When Cs2Fe2Cl3I3 [Cm] is calculated with DFT-PBE, the mean distance from the Fe site to its first shell of neighbours is 2.512 Å.
When Ni3Fe4 [C2/m] is calculated with DFT-PBEsol, the mean distance from the Fe site to its first shell of neighbours is 2.423 Å.